Computed values

Q: What does rev-vdW-DF2 give for Co(CO)3(NO) adsorbed on the mixed cobalt/silicon-terminated (100) face of CoSi already covered with 3.4 CO species per square nanometer (slab area 1.17 × 10⁻¹⁴ cm² per cell) (remark: an adsorbed state may be short-lived; it may split as it lands)?
A: The shortest Co-Si distance (adsorbate Co, surface Si) is 2.30 Å, the nearest-neighbor distance from adsorbate Co to surface Co is 2.68 Å, the shortest C-Co distance (adsorbate C, surface Co) is 1.82 Å, the shortest N-Co distance (adsorbate N, surface Co) is 1.85 Å, the shortest O-Si distance (adsorbate O, surface Si) is 1.80 Å and the d_max(Co-C) within the adsorbate is 2.14 Å.